Calculated properties

Calculations on VO2(B) (C2/m) (+4.5% shear strain between [010] and [100]) with PBE yield a mean distance to the nearest neighbour of 1.815 Å, a shortest distance from O to its first shell of neighbours of 1.700 Å and a longest distance from O to its first shell of neighbours of 2.109 Å. Calculations on monoclinic ordered Ge0.25Si0.75 (Cm) (under uniaxial strain of +2% in the [001] direction) with GFN1-xTB (tight binding) (remark: doubtful: the gap is so narrow that the bands may be inverted) yield a hole mass (harmonic mean over directions) of 0.400 m_e.